Computed values

With r2SCAN shifted to the HSE06 gap, we obtain for RbNaZn2P2 [P-3m1, No. 164] a refractive index at 589 nm (E ⊥ c) of 3.31 and a c-axis refractive index at 589 nm of 2.54.

Calculations on Mg3Zn8Sn [P3m1] with r2SCAN yield a maximum ρλ over the transport axes of 16.2 ×10⁻¹⁶ Ω m².

Calculations on TbCuAs2 [P4/nmm, No. 129] with r2SCAN yield a theoretical density of 8.25 g/cm³.

Calculations on Y2PdGe3 [Fmmm, No. 69] with r2SCAN yield a mean interband ε″ (800–2500 nm) of 17.